Simulation summary

With r²SCAN+rVV10, we obtain for Ga<sub>2</sub>GeSiSb<sub>2</sub> in P3m1 a ρ<sub>calc</sub> of 5.14 g cm⁻³, a ΔE vs. competing phases of 114 meV per atom, a cohesive energy E<sub>c</sub> of 3.45 eV per atom and a total DOS at the Fermi energy of 0.04 per eV per atom. With r²SCAN+rVV10, we obtain for Bi<sub>4</sub>InSe<sub>5</sub>S<sub>2</sub> in C2/m a net magnetic moment μ of 0.00 μB per atom. Calculations on β-DyAl<sub>3</sub> with r2SCAN meta-GGA yield a mean atomic volume of 19.1 Å³ per atom. With r2SCAN meta-GGA, we obtain for MoNiP in Pnma a net magnetic moment μ of 0.00 μB per atom. With r2SCAN meta-GGA, we obtain for ScRhSb in F-43m a bulk modulus B of 123 GPa. With r²SCAN+rVV10, we obtain for a neutral Zn vacancy in MgZnO2 in P3m1 (Zn-rich) an E<sub>form</sub> of 6.55 eV. Calculations on CaWF<sub>6</sub> in R-3 with r²SCAN+U yield a heat of formation of -3.29 eV per atom. Calculations on Pb3SnTe4 in Pm-3m with r²SCAN+rVV10 yield a mean atomic volume of 33.6 Å³ per atom. With r2SCAN meta-GGA, we obtain for PrMgGe in I4/mmm a shear modulus G of 47 GPa and a Young's modulus (Y) of 113 GPa. With r2SCAN meta-GGA, we obtain for the (110) surface of BaMg2Au3 in Cmcm a work function Φ of 3.13 eV. With r2SCAN meta-GGA, we obtain for a Hf<sub>2</sub>Ni<sub>3</sub>Si<sub>4</sub>(110) slab in Cmce (treated as non-magnetic) a work function Φ of 4.48 eV. Calculations on ZrAsS in P4/nmm (elements: metals) with r²SCAN+rVV10 yield an E<sub>form</sub> of the lowest-energy stoichiometric antisite pair of 2.92 eV. Calculations on α-BiB<sub>3</sub>O<sub>6</sub> in C2 with r2SCAN meta-GGA yield a theoretical smallest direct gap of 4.96 eV. With r2SCAN meta-GGA, we obtain for Ba8AuTa7O16N8 in P4mm a max. atomic moment of 0.66 μB, a magnetization of 0.00 T and an E(lowest non-FM order) − E(FM) of -50 meV per magnetic atom. With a search for surface states (r²SCAN), we obtain for BeGeN<sub>2</sub> in Pmc2<sub>1</sub> a theoretical total in-gap energy width of surface states of 0.05 eV, a theoretical extension of filled surface states into the gap from the valence band edge of 0.00 eV and a theoretical in-gap extent of unoccupied surface states below the bulk CBM of 0.05 eV. Calculations on ordered In<sub>1.5</sub>Al<sub>0.5</sub>O<sub>3</sub> in Ia-3 with HSE06 hybrid DFT yield a theoretical smallest direct gap of 3.28 eV, a bandgap calculated with spin–orbit coupling (SOC) of 3.14 eV, a ρ<sub>calc</sub> of 6.54 g cm⁻³ and a ΔE vs. competing phases of 71 meV per atom. Calculations on stillwellite-type PrGeBO<sub>5</sub> in P3<sub>1</sub> with HSE06 hybrid DFT (remark: 4f moments left out) yield a net magnetic moment μ of 0.00 μB per atom. Calculations on a neutral missing O atom in M-YTaO<sub>4</sub> in C2/c with r2SCAN meta-GGA yield a change in total supercell magnetisation on introducing a vacancy of 0.00 μB. With r2SCAN meta-GGA, we obtain for a Co<sub>3</sub>Ge<sub>4</sub>(001) slab in C2/m a specific surface energy of 1.32 J m-2. With r²SCAN+U, we obtain for Lu24Cu7MoO48 in P1 a shear modulus G of 70 GPa and a Young's modulus (Y) of 182 GPa. With HSE06 hybrid DFT, we obtain for ZnInGaO4 in P2/m a mean atomic volume of 11.7 Å³ per atom. Calculations on LiIn<sub>7</sub>Nb<sub>8</sub>F<sub>48</sub> in R-3 with r2SCAN meta-GGA yield a heat of formation of -3.06 eV per atom. With HSE06 hybrid DFT, we obtain for ZnHfN<sub>2</sub> in P3m1 a theoretical smallest direct gap of 3.78 eV. With r²SCAN+U, we obtain for ZnCoAl4O8 in F-43m a max. atomic moment of 2.49 μB, a magnetization of 0.00 T and an E(lowest non-FM order) − E(FM) of -3 meV per magnetic atom.